CrSCl in P3m1, no. 156, sheet, 1 layer
functional: rVV10
cleavage energy: 0.35 J/m2

InBiS in C2/m, no. 12, sheet, 3 layers
functional: PET-OMat-S+D3(BJ) (machine-learned potential)
cleavage energy: 0.41 J/m2

Hf2TiS5Se in Cm, sheet, 1 layer
functional: r2SCAN+rVV10
cleavage energy: 0.30 J/m2

Zr3TaTe8 in R-3m, no. 166, sheet, 1 layer
functional: rVV10
cleavage energy: 0.40 J/m2